{"formula": "gas-phase dissociation SiH3Ph → SiH2Ph + H", "xc": "B2GP-PLYP-D3(BJ)//ωB97X-D3(BJ)", "remark": "not checked against measurements", "bond dissociation energy (BDE) at 0 K [eV]": 3.78}
{"formula": "orthorhombic Rh2Si", "sg": "Pnma", "case": "substitutional C (C_Si) in the off-centre configuration", "xc": "r2SCAN meta-GGA", "relaxation volume in a 192-site supercell [Å3]": -1.2, "minimum interatomic distance between the defect atom and Rh [Å]": 2.00, "distance of the C defect atom from the centre of its site [Å]": 0.94, "net atomic charge of the C defect atom from Bader analysis [e]": -0.53}
{"formula": "hexagonal tantalum disilicide", "sg": "P6222", "case": "H at an interstitial site (H(i))", "xc": "RPBE", "remark": "not checked against measurements", "ΔE_f relative to the most stable H site (Ta-rich limit set by E_f = 0 for a native defect) [eV]": 0.19, "ΔE_f relative to the most stable H site (Si-rich limit set by E_f = 0 for a native defect) [eV]": 0.52, "formation energy relative to the most stable H site, at the midpoint of the chemical potential range [eV]": 0.00}
{"formula": "underdense amorphous InGaZnO4 of density 4.75 g/cm³", "case": "O atom (neighbours Ga at 1.83 Å (which has 4 O), Zn at 2.00 Å (4 O), In at 2.08 Å (5 O)), quenched sample no. 1, free of defects, convolved with a 1 eV broadening function, energies calibrated on the observed peak of ZnO", "xc": "LAK with a full core hole on r2SCAN geometries", "remark": "not checked against measurements; a learned potential made the glass", "X-ray absorption cross-section σ at O K-edge peak 1 of 3 [Mb]": 1.05, "O K-edge XAS intensity at the top of peak 2 of 3 (as a cross section) [Mb]": 0.57, "maximum cross-section of the 3rd of 3 peaks in the O K-edge absorption spectrum [Mb]": 0.41}